DFT results

crystal & space group & system & functional & remark & result \\
\hline
RhAl & Pm-3m, cubic & vacancy-mediated scandium diffusion, Al-site species + V_Al pair, chemical-potential range cut off by elemental precipitation or spontaneous vacancies, stability against other compounds not imposed & optB86b-vdW on r²SCAN geometries & the same calculation in r2SCAN missed its lab check; diffusion in real samples may be far faster & activation energy of diffusion with equilibrium vacancies (Rh-rich) 2.14 eV; activation energy of diffusion with equilibrium vacancies (Al-rich) 3.87 eV \\
AuAl2 & Fm-3m & Mg migration by the vacancy mechanism, on Al's site, paired with a vacancy of Al, rich limits set by the pure elements or spontaneous vacancies, ignoring other compounds & PBEsol on r²SCAN geometries & the same calculation in r2SCAN missed its lab check; diffusion in real samples may be far faster & activation energy of diffusion with equilibrium vacancies (Au-rich) 2.19 eV; activation energy of diffusion with equilibrium vacancies (Al-rich) 2.87 eV \\